Simulation summary

* amorphous HfO2 with 6.7 OH per nm², surface O atom (bonded to 2 H and Hf; donating an H bond to Br, donating an H bond to O; 0.1 Å below the adsorbate-free surface's top heavy atom) beside reacted HBr (split into Br (with no bond to the surface) and H (on O)), coverage 0.84 per nm²: r2SCAN+rVV10 (remark: one small patch, and a learned potential made the glass; other products may be lower) d<sub>min</sub>(O–H) 0.97 Å, O-H bond length (max) 1.04 Å, length of the O–Hf bond 2.21 Å, d(H···O) of the donated H-bond 1.51 Å, d(H···Br) of the donated H-bond 2.50 Å
* AlN(0001), with OH on three in four of the top Al atoms and H2O on the rest, surface O atom (bonded to 2 H and Al; donating 2 H bonds to O; level with the surface's top heavy atom; one of 3 alike): r2SCAN+rVV10 (remark: the slab has an unscreened polarization field; the surface is metastable, as it has a lower form) d<sub>min</sub>(O–H) 1.00 Å, O-H bond length (max) 1.03 Å, length of the O–Al bond 1.84 Å, r(H···O) of the shortest donated H-bond 1.61 Å
* (0001)-oriented α-Al<sub>2</sub>O<sub>3</sub> with its surface hydroxylated to 15.3 bridging OH per nm², surface O atom (bonded to 2 H and 2 Al; donating an H bond to Cl, donating an H bond to O; level with the adsorbate-free surface's top heavy atom) beside intact adsorbed Si2Cl6, coverage 0.73 per nm²: r2SCAN+rVV10 (remark: partly dissociated, with a bond stretched by over 18%; a bond of the surface opens) d<sub>min</sub>(O–H) 1.00 Å, O-H bond length (max) 1.01 Å, d<sub>min</sub>(O–Al) 1.91 Å, O-Al bond length (max) 2.15 Å, d(H···Cl) of the donated H-bond 1.98 Å, d(H···O) of the donated H-bond 1.71 Å